First-principles data

tetragonal P42/nmc ZrO2 with La and Mo substituting 6.25% and 3.12% of the cations, respectively, stress-free, Zr29La2MoO64 SQS supercell, one configuration by LDA (remark: not checked against measurements) -> average ion-clamped dielectric constant ε_∞ 5.62
Sc-doped monoclinic Hf0.75Zr0.25O2 (P21/c) with Sc on 6.25% of cation sites and charge-compensating vacancies on 1.56% of O sites, stress-free, Hf23Zr7Sc2O63 SQS supercell, one configuration by LDA (remark: not checked against measurements) -> average ion-clamped dielectric constant ε_∞ 5.01
niobium- and nitrogen-doped tetragonal ZrO2 (space group P42/nmc) with Nb on 3.12% of the cation sites and N on 1.56% of the anion sites, stress-free, Zr31NbO63N SQS supercell, one configuration by LDA (remark: not checked against measurements) -> average ion-clamped dielectric constant ε_∞ 5.70
monoclinic (P21/c) ZrO2 with Gd on 3.12% of the cation sites, Ga on 3.12% of the cation sites and compensating vacancies on 1.56% of the O sites, stress-free, one quasi-random Zr30GdGaO63 cell by r2SCAN+rVV10 (remark: not checked against measurements) -> average ion-clamped dielectric constant ε_∞ 4.82
P42/nmc tetragonal ZrO2, Ca on 3.12% of cation sites, compensating O vacancies on 1.56% of O sites, stress-free, Zr31CaO63 SQS supercell, one configuration by r2SCAN (remark: not checked against measurements) -> average ion-clamped dielectric constant ε_∞ 5.01
tetragonal (P42/nmc) ZrO2 with Ca on 3.12% of the cation sites, compensating vacancies on 1.56% of the O sites and uncompensated vacancies on 1.56% of the O sites, stress-free, one quasi-random Zr31CaO62 cell by HSE06 (remark: not checked against measurements) -> average ion-clamped dielectric constant ε_∞ 4.85
m-phase Hf0.5Zr0.5O2 (P21/c) with a germanium content of 18.8% of all cations, stress-free, Hf13Zr13Ge6O64 SQS supercell, one configuration by r2SCAN (remark: not checked against measurements; the monoclinic phase is strongly distorted) -> average ion-clamped dielectric constant ε_∞ 4.60
tetragonal P42/nmc HfO2 with In and Ta substituting 6.25% and 6.25% of the cations, respectively, stress-free, Hf28In2Ta2O64 SQS supercell, one configuration by r2SCAN (remark: not checked against measurements; the tetragonal cell is distorted, and is tetragonal only on average) -> average ion-clamped dielectric constant ε_∞ 4.74